First-principles data

Formula	System	Method	Remark	Result
bare monoclinic ZrO2(-111)	F atom (bonded to Zr of the surface) of reacted HF (split into F (on Zr) and H (on O)), coverage 0.75 per nm²	r2SCAN ΔSCF on r2SCAN+rVV10 geometries	its lab check passed, but had no case like this; other products may be lower	EB(F 1s) (adsorbate-free surface E_vac = 0, calibrated to one experimental line) 689.01 eV
bare NiSi(010), in the setting Pnma, whose b is the shortest axis	F atom (in C4F5; bonded to C; F-C 1.42 Å; one of 4 alike) of reacted hexafluorobutadiene (split into C4F5 (on Ni and Si) and F (on Si)), coverage 0.89 per nm²	r2SCAN ΔSCF on r2SCAN+rVV10 geometries	its lab check passed, but had no case like this; the thin slab distorts; the surface is metastable, as it has a lower form; other products may be lower	BE(F 1s) relative to the Fermi edge with single-line experimental calibration 685.74 eV
a-HfO2 with OH coverage of 6.7 nm⁻²	F atom (bonded to W) of intact adsorbed WF6, at a coverage of 0.84/nm²	r2SCAN ΔSCF on r2SCAN+rVV10 geometries	its lab check passed, but had no case like this; one small patch, and a learned potential made the glass; partly dissociated, with a bond stretched by over 18%; a bond of the surface opens	EB(F 1s) (adsorbate-free surface E_vac = 0, calibrated to one experimental line) 689.15 eV
a-Al2O3 with OH coverage of 7.2 nm⁻²	F atom (bonded to Al of the surface) of reacted MoF6 (split into F5MoO (with O from the slab, with no bond to the surface) and F (on Al)), at a coverage of 0.90/nm²	HSE06 ΔSCF on r2SCAN+rVV10 geometries	its lab check passed, but had no case like this; one small patch, and a learned potential made the glass; the surface is metastable, as it has a lower form; includes a rearrangement of the slab; other products may be lower	EB(F 1s) (adsorbate-free surface E_vac = 0, calibrated to one experimental line) 689.63 eV